Simulation summary

theta-aluminium oxide
functional: r2SCAN+D4
calculated band gap: 5.4 eV
measured: band gap = 7.4 eV (θ)

Ti2HfCN2 (Imm2), (010) surface, 6.5 Å film
functional: PBE
work function: 3.0 eV

HfRe2 (P6_3/mmc), (10-10) face, 13.6 Å film
functional: PBEsol
surface energy: 3.1 J/m2

bismuth oxysulphide (I4/mmm), (101) face, 3.7 Å film
functional: HSE06@PBE
electron affinity: 3.2 eV

Al3AsSb2 (Cm)
functional: PBE0
calculated widest gap near the Fermi level: 2.469 eV
calculated gap between filled and empty levels: 2.469 eV

GeSn2S3Se3 (Cm)
functional: LDA
volume: 22 Å³/atom

Ga2Al2AsP3 (Fmm2)
functional: GFN1-xTB (tight binding)
bulk modulus: 62 GPa

W3Ge2Si4 (C2/m)
functional: PET-MAD-S 1.6 (machine-learned potential)
volume: 14 Å³/atom

Mo4S3Te2Se3 (Pm)
functional: rev-vdW-DF2
formation energy: -0.7 eV/atom

Hg2Zn3S5 (R3m), (11-20) surface, 5.9 Å film
functional: rev-vdW-DF2
ionization energy: 6.1 eV

half-Heusler TiCoSb (F-43m), (110) surface, 12.5 Å film
functional: r2SCAN
mean distance to the nearest neighbour: 2.448 Å
distance between the film's outermost nuclei: 10.77 Å
shortest distance between two atoms: 2.262 Å

fluorite-type strontium difluoride, (111) face, 13.5 Å film
functional: PW91
remark: doubtful: it includes the strain energy of another functional's geometry
surface energy: 0.3 J/m2
measured: surface energy = 0.42 J/m² (single crystal, (111) face, cleavage)